Calculated properties

Q: What does HSE06 give for CdLiNaBr4 (Imma)?
A: The theoretical smallest direct band-gap energy E_g,dir is 4.11 eV and the theoretical energy gap including spin-orbit interaction is 4.01 eV.